Computed values

- bare monoclinic-phase HfO2 (001) substrate, surface Hf atom (bonded to 5 O, and to C of the adsorbate; 0.7 Å below the adsorbate-free surface's top heavy atom) beside intact adsorbed InMe3, adsorbed at an areal density of 0.95/nm²: PBEsol ΔSCF on r2SCAN+rVV10 geometries (remark: its lab check passed, but had no case like this; the surface is metastable, as it has a lower form; its calibration, in a metal, may not carry over; less sure for a transition metal in a compound) binding energy E_b of the hafnium 4f7/2 level with respect to the vacuum level of the surface without adsorbates (calibrated to one measured line) 21.78 eV